Calculations on the point defect Hf_Al in ordered Sc₀.₁₂₅Al₀.₈₇₅N (Cm) (chemically ordered alloy, 2a site, 4 N neighbors, mean bond length 1.91 Å) with DFT-r2SCAN (remark: this charge state isn't settled) yield a Hf–N nearest-neighbour bond length for charge 0 of 2.05 angstrom and a hafnium displacement from the lattice site in the 0 charge state of 0.19 angstrom.
Calculations on the point defect Hf_Al in w-AlN with DFT-r2SCAN (remark: this charge state isn't settled) yield a Hf–N nearest-neighbour bond length for charge 0 of 2.03 angstrom and a hafnium displacement from the lattice site in the 0 charge state of 0.21 angstrom.
Calculations on Hf on Y's site in YAl3N4 (Cm) (an ordered alloy) with DFT-r2SCAN (remark: this charge state isn't settled) yield a Hf–N nearest-neighbour bond length for charge 0 of 2.03 angstrom and a hafnium displacement from the lattice site in the 0 charge state of 0.13 angstrom.
With DFT-r2SCAN, we obtain for Hf on Ga's site in GaAl7N8 (Cm) (an ordered alloy) a Hf–N nearest-neighbour bond length for charge +1 of 2.02 angstrom, a hafnium displacement from the lattice site in the +1 charge state of 0.06 angstrom, a Hf–N nearest-neighbour bond length for charge 0 of 2.03 angstrom and a hafnium displacement from the lattice site in the 0 charge state of 0.21 angstrom.